| Crystal | System | Theory | Remark | Result |
|---|---|---|---|---|
| Ir(111) slab with a CH3 adsorbate layer | 1.03 nm² cell | r²SCAN+rVV10//rev-vdW-DF2 | - | E_ads per adsorbate at 1.0 nm⁻² (average, negative = bound) -2.16 eV; E_ads per adsorbate at 3.9 nm⁻² (average, negative = bound) -2.14 eV; E_ads per adsorbate at 5.8 nm⁻² (average, negative = bound) -2.12 eV; E_ads per adsorbate at 7.8 nm⁻² (average, negative = bound) -2.08 eV; E_ads per adsorbate at 8.7 nm⁻² (average, negative = bound) -1.98 eV; E_ads per adsorbate at 9.7 nm⁻² (average, negative = bound) -1.87 eV |
| layer of ethylbenzene adsorbed on the Mo(111) surface | 1.2 nm² cell, PhEt: ethylbenzene | optB88-vdW//rev-vdW-DF2 | not checked against measurements | E_ads per adsorbate at 0.8 nm⁻² (average, negative = bound) -1.90 eV; E_ads per adsorbate at 1.7 nm⁻² (average, negative = bound) -1.80 eV; E_ads per adsorbate at 2.5 nm⁻² (average, negative = bound) -1.75 eV; E_ads per adsorbate at 3.3 nm⁻² (average, negative = bound) -1.27 eV |
| layer of ethylbenzene adsorbed on the Ru(10-11) surface | 1.59 nm² cell, PhEt: ethylbenzene | RPBE//rev-vdW-DF2 | not checked against measurements; at best metastable in rev-vdW-DF2; a forced packing, past saturation | E_ads per adsorbate at 3.2 nm⁻² (average, negative = bound) 0.89 eV |